formula	case	theory	total magnetic moment per cell [Bohr magnetons]	max. atomic spin moment ms [Bohr magnetons]
tugtupite (Na4BeAlSi4O12Cl)	neutral silicon self-interstitial, 46-atom supercell	PBEsol	2	0.559